DFT results

Within HSE06, a Ti vacancy (VTi) in rutile O₂Ti (P4₂/mnm, no. 136) (charge 0, spin 1, about C1 symmetry, nucleus: Ti with 6 O at 1.75 to 2.41 Å, 3.12 Å from the atom with the most spin) (remark: the state is in doubt) is found to have an atomic d spin population ρ_d (PAW sphere) of 0.001 electrons.